Computed values

compound & symmetry & method & result \\
\hline
K3Br2I & I4/mmm, tetragonal & MACE-MPA-0 (machine-learned potential) & volume 40.9 Å³ per atom \\
YGa2Al2N5 & Cm, monoclinic & PET-OMAD-S+D3(BJ) (machine-learned potential) & bulk modulus 207 GPa \\